Within DFT (r2SCAN), titanium aluminide (TiAl) (P4/mmm) (L1_0 structure, uniaxial compression along [100], other stresses relaxed) (remark: not checked against measurements; run without spin, though a magnetic state lies lower at the highest stress) is found to have an ideal compressive strength (first peak of the true stress) of 11.1 GPa, an engineering compressive strain at the peak stress of 14 % and a ratio of the ideal strength to the Young's modulus of 0.084.
AlAs (F-43m) (in compression along [110], other stresses relaxed) was studied in RPBE (remark: not checked against measurements; in r2SCAN an instability sets in before the peak), where its ideal compressive strength (first peak of the true stress) equals 23.5 GPa and its engineering compressive strain at the peak stress equals 17.3 %.
niobium trialuminide (NbAl$_{3}$) (I4/mmm) (D0₂₂, [100] uniaxial compression, all other stress components zero) was studied in RPBE (remark: not checked against measurements; in r2SCAN an instability sets in before the peak), where its ideal compressive strength (first peak of the true stress) equals 20.8 GPa and its engineering compressive strain at the peak stress equals 12 %.
silicon carbide (SiC) (F$\bar{4}$3m) (compressed along the [111] axis, cell otherwise free to relax) was studied in DFT (r2SCAN) (remark: not checked against measurements), where its ideal compressive strength (first peak of the true stress) equals 136.7 GPa, its engineering compressive strain at the peak stress equals 24 % and its ratio of the ideal strength to the Young's modulus equals 0.240.
tantalum trialuminide (TaAl$_{3}$) (I4/mmm) (D0₂₂, [001] uniaxial compression, all other stress components zero) was studied in DFT (PBEsol) (remark: not checked against measurements), where its ideal compressive strength (first peak of the true stress) equals 33.3 GPa and its engineering compressive strain at the peak stress equals 13.2 %.
Within DFT (PBEsol), WC (P-6m2) (WC-type structure, in compression along [0001], other stresses relaxed) (remark: not checked against measurements) is found to have an ideal compressive strength (first peak of the true stress) of 233.2 GPa and an engineering compressive strain at the peak stress of 18 %.